DFT results

r2SCAN meta-GGA run on rhombohedral ZnInGaO4 (space group No. 160), silver interstitial (Ag_i) finished: distance from the Ag atom to its nearest neighbour, O (charge +3) = 2.18 Å, distance from the Ag atom to its nearest neighbour, O (charge +2) = 2.16 Å, distance from the Ag atom to its nearest neighbour, O (charge +1) = 2.24 Å